Computed values

| formula | symmetry | case | functional | remark | result |
|---|---|---|---|---|---|
| β-Ge3N4 | P63/m | (0001) surface, 4.6 Å film | LDA | - | ionization potential 6.3 eV |
| CdZnS2 | P3m1 | neutral Zn vacancy, 36-atom cell, from the pure elements | GGA-PBEsol | doubtful | defect formation energy 4.0 eV |
| ordered Na0.25Li0.75H | Pm-3m | - | GGA-PBE | - | calculated largest gap near EF 3.462 eV; calculated occupied-unoccupied gap 3.462 eV |
| In2Ga3AlP6 | Pm | - | PET-OMat-S (machine-learned potential) | - | isotropic shear modulus μ (Hill approximation) 40.24 GPa; Young's modulus (Voigt–Reuss–Hill average) 101.2 GPa; frequency of the highest optical mode at Γ in the computed cell 412.7 cm⁻¹; excess enthalpy over a mechanical mixture of Pm Ga5AlP6 and Pm In5AlP6 15.51 meV/atom; isotropic Poisson ratio (VRH) 0.258; estimated Vickers hardness (empirical correlation) 6.076 GPa |
| Fe4Ni | C2/m | (100) surface, 11.5 Å film | revPBE | doubtful: it includes the strain energy of another functional's geometry | γ_surf 2.7 J/m^2 |
| MoPO5 | P4/n | neutral O vacancy (V_O) (1-fold site), 28-atom cell, μi = μi(pure element) | GGA-PBEsol | - | defect formation energy 4.4 eV |
| GaAlNP | R3m | - | GGA-PBEsol | - | unit-cell edge length a 3.427 Å; c 17.89 Å; crystal density 3.881 g/cc; average nearest-neighbour interatomic distance 1.982 Å; minimum atomic pair distance r_min 1.800 Å |
| In6PSb5 | P-3m1 | (10-10) slab, slab thickness = 3.7 Å | GGA-PBEsol | - | calculated energy band gap 0.0 eV |
| In3AsSb2 | P3m1 | neutral antisite Sb on the As sublattice (Sb_As), 24-atom cell, μi = μi(pure element) | PET-OMat-S (machine-learned potential) | - | defect formation energy 0.2 eV |
| SrCuOS | Pm | As-for-S substitution (As_S) (next to 1 Cu), substituted fraction x = 1/8 | r²SCAN | doubtful: it includes the strain energy of another functional's geometry | substitution energy E_sub 1.2 eV |
| ThPb | R-3m | (11-20) slab, slab thickness = 8.7 Å | GGA-PBEsol | - | D(E) averaged from about 0.2 eV below to about 0.2 eV above EF 0.871 states/eV per atom |
| ordered YSc0.5In0.5N2 | I4/mmm | (100) slab, slab thickness = 4.8 Å | GGA-PBE | - | ionization potential 3.3 eV |
| ZrSe3 | P21/m | sheet, 2 layers | LDA | - | ionization potential 5.5 eV |
| InGa5P3Sb3 | Pm | - | PW91 | - | average volume per atom 26 Å^3/atom |
| CrNbS2Se2 | P2/m | sheet, 1 layer | rev-vdW-DF2 | - | formation enthalpy -0.7 eV per atom |
| NaCl-type calcium selenide | - | - | SevenNet-0 (machine-learned potential) | - | aggregate compressional wave velocity VP 4.558 km s⁻¹; transverse acoustic velocity vT in polycrystalline form 2.557 km s⁻¹; θD from the mean sound velocity 284.1 K |